{"formula": "α-cristobalite SiO2(101) with 4.9 NH2 per nm²", "case": "Si atom (in Cl5Si2; bonded to 3 Cl and Si) of the adsorbed product of the step N-H* + Si2Cl6 → N-Si(SiCl3)Cl2* + HCl (SiCl3 = trichlorosilyl), coverage 0.61 per nm²", "xc": "r²SCAN on r²SCAN+rVV10 geometries", "remark": "one of several forms of this termination; the surface is metastable, as it has a lower form; the product may have lower forms", "Bader atomic charge q(Si) in the electronic ground state [e]": 2.01, "final-state Bader charge of Si, including the core-hole charge [e]": 1.36, "core-hole-induced increase in the adsorbate's Bader electron count (overestimates CT)": 0.13}
{"formula": "4H-SiC", "sg": "P6_3mc, no. 186", "case": "complex formed by a germanium atom occupying a silicon lattice site and a vacancy on the carbon sublattice (Ge_Si–V_C), 4H polytype, charge -2, on the C site with 4 Si at 1.89 Å and the Si site with 4 C at 1.89 to 1.90 Å", "xc": "DFT-r2SCAN", "Bader partial charge q on one silicon atom lying 1.8 Å from the defect center [e]": 1.83, "2-atom average of the Si net atomic charge (Bader) at 2.4 Å from the defect center [e]": 1.69, "3-atom average of the C net atomic charge (Bader) at 2.5 Å from the defect center [e]": -2.50, "Bader partial charge q on one silicon atom lying 3.0 Å from the defect center [e]": 2.77, "2-atom average of the C net atomic charge (Bader) at 3.1 Å from the defect center [e]": -2.67, "2-atom average of the C net atomic charge (Bader) at 3.2 Å from the defect center [e]": -2.71}
{"formula": "hafnon (HfSiO4)", "case": "complex formed by a titanium atom occupying a hafnium lattice site and hydrogen in an interstitial position (Ti_Hf–H_i), charge +1", "xc": "DFT-r2SCAN", "Bader partial charge q on one silicon atom lying 2.9 Å from the defect center [e]": 3.18, "net Bader charge of one oxygen atom located 2.9 Å from the center of the defect, for the lower-valued of 2 kinds of site there [e]": -1.50, "net Bader charge of one oxygen atom located 2.9 Å from the center of the defect, for the higher-valued of 2 kinds of site there [e]": -1.39, "Bader partial charge q on one oxygen atom lying 3.0 Å from the defect center [e]": -1.43, "Bader partial charge q on one hafnium atom lying 3.2 Å from the defect center [e]": 2.73, "Bader partial charge q on one oxygen atom lying 3.2 Å from the defect center [e]": -1.48}
{"formula": "clean C54-TiSi2(001)", "case": "surface Si atom (bonded to 2 Si and 4 Ti, and to Si of the adsorbate; 0.1 Å above the adsorbate-free surface's top heavy atom; one of 2 alike) beside intact adsorbed SiH3, coverage 0.64 per nm²", "xc": "r²SCAN on r²SCAN+rVV10 geometries", "remark": "the thin slab distorts; the surface is metastable, as it has a lower form", "Bader atomic charge q(Si) in the electronic ground state [e]": -0.47, "final-state Bader charge of Si, including the core-hole charge [e]": -1.26}
{"formula": "an extra Si atom in amorphous Ni55W45", "case": "relaxed from the largest voids, mean over sites", "xc": "DFT-r2SCAN", "remark": "a learned potential made the glass", "QB(Si), relaxed site [e]": 0.14, "volume of the Bader basin of Si at its resting site [Å3]": 11.2, "magnetic moment on Si at its relaxed site [μ_B]": 0, "first-neighbour distance of the Si atom at its local energy minimum [angstrom]": 2.18}